When O* on the Cu(111)-supported Ni monolayer with +3% applied strain is calculated with BEEF-vdW (Quantum ESPRESSO), the differential O adsorption energy from 1/2 to 1 ML is -0.45 eV.
We ran RPA (GPAW, free layers: 2, k points: 12, layers: 4) on O* on Os(0001) and found that its differential O adsorption energy from 1/2 to 1 ML is -1.64 eV.
We ran RPA (VASP, free layers: 2, k points: 12, layers: 4) on chemisorbed O on 1 ML of Al on Ir-covered Rh(111) and found that its differential O adsorption energy from 1/2 to 1 ML is -4.99 eV.
We ran r2SCAN (our DFT code, free layers: 2, k points: 12, layers: 4) on O* on the Ir(111)-supported Cu monolayer and found that its differential O adsorption energy from 1/2 to 1 ML is 0.4 eV.
We ran r2SCAN (our DFT code) on oxygen on a monolayer of Nb on Ir on Nb(110) at -2% strain and found that its differential O adsorption energy from 1/2 to 1 ML is -4.16 eV.
We ran the mean of r2SCAN and BEEF-vdW on O* on the Pt(111)-supported Pd monolayer with -0.8% applied strain and found that its differential O adsorption energy from 1/2 to 1 ML is 0.72 eV and its ΔE for exchanging the top two layers in the presence of oxygen is 0.035 eV/atom.